Calculated properties

Crystal	Symmetry	Theory	Volume [Å³ per atom]
Na-Au-Bi compound Na2AuBi	P41212	r2SCAN+rVV10	33
K2HgPdF6 (potassium mercury palladium fluoride)	Fm-3m	HSE	17
Tl3NbSe4 (thallium niobium selenide)	I-43m	r²SCAN	32
Cu2MnP2O7	C2/c	r2SCAN+U	12